Compound & Space group & Case & Theory & Result \\
\hline
intermetallic Er$_{2}$Zr$_{3}$Sn$_{4}$ & #14 & - & r2SCAN & density 8.20 g/cc; energy above the convex hull of competing phases -14 meV per atom; electronic density of states at the Fermi level N(E$_{F}$) 0.62 per eV per atom \\
Zn$_{2}$Sn$_{2}$Sb$_{3}$As & #5 & - & r²SCAN+rVV10 & density 5.69 g/cc; energy above the convex hull of competing phases 11 meV per atom; E$_{coh}$ per atom 2.81 eV atom⁻¹ \\
YScMn$_{3}$FeGe$_{4}$ & #25 & - & r2SCAN & density 6.27 g/cc; energy above the convex hull of competing phases 33 meV per atom; E$_{coh}$ per atom 4.29 eV atom⁻¹; electronic density of states at the Fermi level N(E$_{F}$) 0.52 per eV per atom \\
scandium osmium silicide Sc$_{2}$OsSi & #123 & nonmagnetic calculation & r²SCAN+rVV10 & density 7.61 g/cc; E$_{coh}$ per atom 6.02 eV atom⁻¹; electronic density of states at the Fermi level N(E$_{F}$) 0.224 per eV per atom \\